Calculated properties

Within r2SCAN+rVV10, a W atom (in C4O4W; bonded to 4 C, and to 2 W of the surface) of the adsorbed product of the step W(CO)5* → W(CO)4* + CO* (earlier: W(CO)6 dissociates at its bond to CO) on clean W(110) (adsorbate coverage of 0.88 per nm²) (remark: the product may have lower forms) is found to have a W-C bond length (min) of 2.04 Å, a d_max(W–C) of 2.11 Å, a shortest bond length W-W (to the surface) of 2.60 Å, a longest bond length W-W (to the surface) of 2.69 Å and a height along the surface normal, measured from the adsorbate-free slab's topmost heavy atom of 2.0 Å. Within LAK on r2SCAN geometries, an O atom (bonded to 4 In; 2.92 Å from the defect) at an O vacancy (charge 0; the missing O was bonded to 3 In; nearest metals In at 1.5 Å, In at 2.2 Å, In at 2.6 Å, In at 3.5 Å and Zn at 3.5 Å) in amorphous InGaZnO_x (In/Ga/Zn molar ratio 5/1/6) (remark: such values missed their lab check; a learned potential made the glass; includes a lasting rearrangement of the glass) is found to have a ¹⁷O QCC (C_Q) of 2.77 MHz. Within optB88-vdW//rev-vdW-DF2, Ni(CH2CHCH2)2(ads) → Ni(CH2CHCH2)(CH2CHCH)(ads) + H(ads) on NiSi2(111) (Si termination, Ni precoverage 15.6 nm⁻²) (slab area 1.15 × 10⁻¹⁴ cm² per cell) (remark: the same calculation in rev-vdW-DF2 missed its lab check on clean surfaces' barriers; the barrier may be too low, as DFT didn't follow the whole path) is found to have an apparent activation energy relative to the gas-phase reactant of -1.76 eV. Within RPBE//rev-vdW-DF2, the dissociation step *Mo(CO)6 → *Mo(CO)5 + *CO on O/Mo(321) with 10.8 O atoms per nm² already on the surface (slab area 1.67 × 10⁻¹⁴ cm² per cell) (remark: an adsorbed state may be short-lived; the layer rearranges into a higher form than its reference, and a lower one may exist; the reactant is unbound in this method, so this means little) is found to have a transition-state energy relative to the adsorbed reactant of 2.61 eV. A C atom (bonded to H and 2 C) of intact adsorbed hexafluoroacetylacetone (enol) on am-HfO2 with a surface F concentration of 6.7 at./nm² (adsorbate coverage of 0.84 per nm²) was studied in PBEsol ΔSCF on r2SCAN+rVV10 geometries (remark: its lab check passed, but had no case like this; one small patch, and a learned potential made the glass; the surface is metastable, as it has a lower form; a bond of the surface opens), where its E_B(C 1s) (adsorbate-free surface E_vac = 0, calibrated to one experimental line) equals 290.47 eV. Within LAK on r2SCAN geometries, an In atom (bonded to 6 O; 3.72 Å from the defect) at an O vacancy (charge +2; the missing O was bonded to 3 In and 1 Ga; nearest metals In at 2.4 Å, Ga at 2.5 Å, In at 2.5 Å, In at 2.6 Å and Ga at 3.3 Å) in amorphous In-Ga oxide (In:Ga = 2:1) (remark: such values missed their lab check, which had only other elements; a learned potential made the glass; includes a lasting rearrangement of the glass) is found to have a ¹¹⁵In nuclear quadrupole coupling constant (C_Q) of 262 MHz. Within TASK, interstitial H near the interfaces of the ZrO2/SiO2 stack on Si(001) (interface 2 (first one between SiO2 and ZrO2), 2.1 Å into a-SiO2, bonded to 1 O (charge +1) or 1 Zr (charge -1)) (remark: one site in one model; one charge is only metastable; the same calculation in HSE06 missed its lab check) is found to have a thermodynamic transition level ε(+1/0) relative to the Si valence band maximum of 2.38 eV and a thermodynamic transition level ε(0/-1) relative to the Si valence band maximum of -2.25 eV. Within r2SCAN+rVV10 on rescaled r2SCAN geometries, O at a vacancy trap on the Ni sublattice of NiSi (nickel monosilicide) in No. 62 (O uptake from H2O with H2 evolution, at a site bordered by 3 Si, counting the cost of creating the vacancy by moving one Ni to its elemental phase) (remark: not checked against measurements) is found to have a solution energy without ZPE correction of 2.34 eV and a heat of solution with the ZPE correction calculated in r2SCAN of 2.12 eV. A Ti vacancy defect in tetragonal strontium titanium oxide in No. 140 (total magnetization (μB): 0 for q = 0, 1 for q = -1, metastable minimum for q = 0) was studied in DD-r2SCAN (remark: a lower electronic state was found; one charge is never the lowest (negative U); one charge would lose its carrier to a band; depends on the cell's size; may include a distortion of the host itself; such values missed their lab check), where its full width at half maximum of the emission band at 0 K for electron capture at charge 0 equals 0.49 eV. Ru(Me-amd)2 adsorbed on Al/Ru-terminated RuAl(110) (Me-amd: N,N'-dimethylacetamidinate) was studied in rev-vdW-DF2, where its intra-adsorbate C–C bond length equals 1.51 Å. Cd on Ge's site in diamond-cubic Ge in Fd-3m (at the measured lattice, charge -1, spin 1/2, about Cs symmetry, nucleus: Ge with 3 Ge at 2.42 to 2.43 Å and 1 Cd at 2.51 Å, 4.15 Å from the atom with the most spin) was studied in DD-PBE0 on HSE06 geometries (remark: probably depends on the cell's size; sensitive to the k-mesh), where its net unpaired spin inside the atomic Voronoi polyhedron equals 0.005 electrons. The reaction Te-O + H2O → Te-OH + H-O of one molecule with one Te-O bond in glassy TeO2 (one site chosen for a low-lying TS, d(Te–O) = 2.11 Å, ∠Te–O–Te = 125°, 4 O on the attacked Te, 2 Te on the leaving O) was studied in rev-vdW-DF2 on r2SCAN+rVV10 geometries (remark: the same calculation in r2SCAN+rVV10 missed its lab check on reaction energies; a learned potential made the glass; other bonds change too), where its reaction energy ΔE referenced to the isolated molecule and the bare glass, negative if favorable equals -0.03 eV. A substitutional P impurity at the Al site in AlN (aluminium nitride) (spin magnetic moments of 0 and 1 μB in charge states +2 and +1, respectively) was studied in r²SCAN (remark: one charge is never the lowest (negative U); this method missed its lab check), where its (2+/1+) CTL above the VBM equals 4.05 eV and its (2+/1+) CTL below the CBM equals 0.85 eV. The Cr interstitial in trigonal yttrium oxide fluoride (chemical potentials referenced to the elemental phases) was studied in rev-vdW-DF2 with HSE06 band edges (remark: a lower state may be missing; not checked against measurements), where its defect formation energy at mid-gap equals 3.89 eV and its ground-state defect charge for E_F − E_V = E_g/2 equals 2 e. A Si atom (bonded to 3 O at 1.66 to 1.70 Å and 1 Zr at 2.88 Å; 1.4 Å from the defect's centre; 0.9 Å into the amorphous SiO2 from the interface) at an O vacancy (charge 0; 0.3 Å into the amorphous Hf0.5Zr0.5O2 from the interface) in a stack of amorphous Hf0.5Zr0.5O2 on amorphous SiO2 was studied in r2SCAN ΔSCF on HSE06 geometries (remark: atoms' shifts narrowly missed their lab check; one small model of the interface; the frozen core made Si's shifts 12% too large in test molecules), where its Si 2p core-level shift with respect to the mean binding energy in the interior of a-SiO2 without the defect equals -1.85 eV. Zn_Hf near the a-HfO2/a-InGaZn4O7 interface (1.1 Å into amorphous HfO2 from interface 2, site bonded to 6 O, E_F at the VBM of amorphous InGaZn4O7, vs hcp Zn and hcp Hf) was studied in HISS (remark: one site in one model; a hybrid's energy for a metal is a doubtful reference; not checked against measurements), where its formation energy, charge state 0 equals 9.23 eV and its formation energy, charge state -1 equals 11.18 eV. α-quartz SiO2(10-10) with 7.6 vicinal silanols per nm², after adsorbing 3.1 HCl per nm² (periodic surface cell, 1.31 nm² in area) was studied in r2SCAN+rVV10, where its vacuum-referenced VBM of the slab's upper half equals -8.40 eV and its CBM of the slab's upper half vs. vacuum equals -1.63 eV. OH⁻ attack on SiH(OH)2-H in water leading to Si–H cleavage (3 added explicit waters, c(etchant) = 1 mol/L, along the associative path) was studied in ωB97M-V/SMD//B3LYP-D4 (remark: this method missed its lab check), where its electronic energy of the reactant complex relative to the isolated reactants equals -78.9 kJ mol⁻¹, its electronic energy of the first saddle point (Si–O bond formation) measured from the separated reactants equals -33.1 kJ mol⁻¹, its relative electronic energy of the first intermediate (adduct, separated reactants = 0) equals -69.5 kJ mol⁻¹, its TS2 electronic energy (Si-H bond breaks, vs. free reactants) equals -25.4 kJ mol⁻¹, its electronic energy of IM2 (bond cleaved, new group attached to the centre) with respect to the isolated reactants equals -59.9 kJ mol⁻¹ and its electronic energy of the hydrogen-transfer transition state (TS3) referenced to the infinitely separated reactants equals -50.1 kJ mol⁻¹. Within r²SCAN, 4H-SiC (P63mc) doped with thallium to 3.0×10²¹ cm⁻³ (6.25% of the silicon sites) (neutral impurity under periodic boundary conditions, hexagonal-layer site surrounded by 4 C, site-symmetry group 3m, cell held at the undoped r2SCAN lattice, without spin-orbit coupling) (remark: not checked against measurements; another form is close in energy, and other methods may prefer it; its carriers are neither clearly free nor bound; the valence band edge is ill-defined) is found to have a shift due to doping of the lowest-energy majority-spin level arising from the splitting of the valence band maximum (VBM) of -0.292 eV, a spectral weight carried by the lowest level split from the top of the valence band, for majority spin of 60 %, an energy shift on doping of the second-lowest component of the split valence band maximum in the majority-spin channel of 0.613 eV and a spectral weight of the 2nd-lowest sublevel of the split VB edge for majority spin of 29 %. Within HSE06, Mo on Si's site in Si2ON2 in Cmc21 is found to have a d_min(Mo–O), q = -4 of 1.99 Å and a Δr(Mo) from the lattice site, q = -4 of 0.72 Å. Within rev-vdW-DF2, RuCl2(CO)3 adsorbed on Ru(0001) already carrying 13.2 Al adatoms per square nanometre (slab area 1.59 × 10⁻¹⁴ cm² per cell) (remark: an adsorbed state may be short-lived; it may split as it lands; the search may have missed a lower arrangement of the layer) is found to have a smallest bond length between Ru of the adsorbate and Al of the surface of 2.68 Å, a smallest bond length between C of the adsorbate and Al of the surface of 2.09 Å, a smallest bond length between O of the adsorbate and Al of the surface of 1.85 Å, a smallest bond length between Cl of the adsorbate and Al of the surface of 2.23 Å, a largest Ru-C bond length inside the adsorbate of 1.94 Å and a largest C-O bond length inside the adsorbate of 1.31 Å. gaseous La(tBu)Cl2 (name: (tert-butyl)dichlorolanthanum) was studied in CCSD(T)//ωB97X-D3(BJ) (remark: not checked against measurements), where its IE_v equals 7.83 eV, its adiabatic ionization energy (rearranged cation) equals 7.05 eV, its vertical first electron affinity equals 0.98 eV, its adiabatic electron affinity (EA_a) equals 1.11 eV and its negative-ion vertical detachment energy equals 1.16 eV. Within PBEsol, SnO2 in P42/mnm (rutile-type structure, in tension along [100], other stresses relaxed) (remark: past the first instability in r2SCAN) is found to have a true stress in tension at 25% strain of 23.7 GPa, a true stress in tension at 27.5% strain of 24.4 GPa, a true stress in tension at 30% strain of 24.3 GPa, a true stress in tension at 32.5% strain of 24.2 GPa and a true stress in tension at 35% strain of 23.6 GPa. Ga in solid solution in WC (tungsten monocarbide) in No. 187 (chemical potentials bounded by the elemental phases or spontaneous vacancy formation, competing compounds not considered) was studied in PBEsol on r2SCAN geometries (remark: not checked against measurements), where its activation energy for interstitial diffusion at equilibrium under W-rich conditions, referenced to the most stable site equals 5.15 eV and its activation energy for interstitial diffusion at equilibrium under C-rich conditions, referenced to the most stable site equals 5.64 eV.